formula & system & method & remark & result \\
\hline
O-vacancy defect in a-In-Ga-Zn-O of metal composition In:Ga:Zn = 1:4:1 (atomic) & simulation cell of 174 atoms, sample ID 2 & HISS + transition-state theory with r2SCAN prefactors & a learned potential made the glass; not checked against measurements & log₁₀ D_eff (cm² s⁻¹) at 100 °C, accounting for trapping in charge state 0, with the Fermi level at the conduction-band minimum -32.1; log₁₀ D_eff (cm² s⁻¹) at 200 °C, accounting for trapping in charge state 0, with the Fermi level at the conduction-band minimum -25.5; log₁₀ D_eff (cm² s⁻¹) at 300 °C, accounting for trapping in charge state 0, with the Fermi level at the conduction-band minimum -21.2; log₁₀ D_eff (cm² s⁻¹) at 400 °C, accounting for trapping in charge state 0, with the Fermi level at the conduction-band minimum -18.1 \\
interstitial H in amorphous In-Ga oxide (In:Ga = 1:5) & 180-atom sample no. 8 & HSE06 (relaxed in HSE06) + transition-state theory with r2SCAN prefactors & a learned potential made the glass; the activation energy is too high, to judge by measurements & log10 diffusion coefficient (cm²/s) of the defect with charge +1 at T = 100 °C -18.3; log10 diffusion coefficient (cm²/s) of the defect with charge +1 at T = 200 °C -14.5; log10 diffusion coefficient (cm²/s) of the defect with charge +1 at T = 300 °C -12.1; log10 diffusion coefficient (cm²/s) of the defect with charge +1 at T = 400 °C -10.5 \\
an O vacancy in amorphous In-Ga-Zn oxide (In:Ga:Zn = 4:1:1) & mean over samples & DD-PBE0 + transition-state theory with r2SCAN prefactors & a learned potential made the glass; not checked against measurements & log10 diffusion coefficient (cm²/s) of the defect with charge +2 at T = 100 °C -19.7; log10 diffusion coefficient (cm²/s) of the defect with charge +2 at T = 200 °C -15.8; log10 diffusion coefficient (cm²/s) of the defect with charge +2 at T = 300 °C -13.2; log10 diffusion coefficient (cm²/s) of the defect with charge +2 at T = 400 °C -11.5 \\
interstitial H in a-InGaZnO4 cooled at a rate of 270 K ps⁻¹ & simulation cell of 168 atoms, sample ID 8 & HISS + transition-state theory with r2SCAN prefactors & a learned potential made the glass; the activation energy is too high, to judge by measurements; the highest saddle's energy is only estimated & log10 diffusion coefficient (cm²/s) of the defect with charge +1 at T = 100 °C -17.7; log10 diffusion coefficient (cm²/s) of the defect with charge +1 at T = 200 °C -14.1; log10 diffusion coefficient (cm²/s) of the defect with charge +1 at T = 300 °C -11.8; log10 diffusion coefficient (cm²/s) of the defect with charge +1 at T = 400 °C -10.2 \\
O-vacancy defect in a-In-Ga-Zn-O of metal composition In:Ga:Zn = 5:1:6 (atomic) & simulation cell of 162 atoms, sample ID 6 & HISS + transition-state theory with r2SCAN prefactors & a learned potential made the glass; not checked against measurements & log₁₀ D_eff (cm² s⁻¹) at 100 °C, accounting for trapping in charge state 0, with the Fermi level at the conduction-band minimum -16.9; log₁₀ D_eff (cm² s⁻¹) at 200 °C, accounting for trapping in charge state 0, with the Fermi level at the conduction-band minimum -13.3; log₁₀ D_eff (cm² s⁻¹) at 300 °C, accounting for trapping in charge state 0, with the Fermi level at the conduction-band minimum -11.0; log₁₀ D_eff (cm² s⁻¹) at 400 °C, accounting for trapping in charge state 0, with the Fermi level at the conduction-band minimum -9.3 \\
H interstitial in amorphous In-Ga-Zn-O (In:Ga:Zn = 10:1:1) & simulation cell of 177 atoms, sample ID 2 & r2SCAN + transition-state theory & a learned potential made the glass; the activation energy is too high, to judge by measurements & log10 diffusion coefficient (cm²/s) of the defect with charge +1 at T = 100 °C -19.9; log10 diffusion coefficient (cm²/s) of the defect with charge +1 at T = 200 °C -15.8; log10 diffusion coefficient (cm²/s) of the defect with charge +1 at T = 300 °C -13.1; log10 diffusion coefficient (cm²/s) of the defect with charge +1 at T = 400 °C -11.2 \\
an O vacancy in amorphous In-Ga-Zn oxide (In:Ga:Zn = 4:2:3) & 168-atom sample no. 4 & r2SCAN + transition-state theory & a learned potential made the glass; not checked against measurements & log10 diffusion coefficient (cm²/s) of the defect with charge +2 at T = 100 °C -18.4; log10 diffusion coefficient (cm²/s) of the defect with charge +2 at T = 200 °C -14.9; log10 diffusion coefficient (cm²/s) of the defect with charge +2 at T = 300 °C -12.6; log10 diffusion coefficient (cm²/s) of the defect with charge +2 at T = 400 °C -11.0 \\
O-vacancy defect in a-In-Ga-Zn-O of metal composition In:Ga:Zn = 1:3:2 (atomic) & simulation cell of 168 atoms, sample ID 5 & HISS + transition-state theory with r2SCAN prefactors & a learned potential made the glass; not checked against measurements & log₁₀ D_eff (cm² s⁻¹) at 100 °C, accounting for trapping in charge state 0, with the Fermi level at the conduction-band minimum -32.2; log₁₀ D_eff (cm² s⁻¹) at 200 °C, accounting for trapping in charge state 0, with the Fermi level at the conduction-band minimum -25.6; log₁₀ D_eff (cm² s⁻¹) at 300 °C, accounting for trapping in charge state 0, with the Fermi level at the conduction-band minimum -21.3; log₁₀ D_eff (cm² s⁻¹) at 400 °C, accounting for trapping in charge state 0, with the Fermi level at the conduction-band minimum -18.2 \\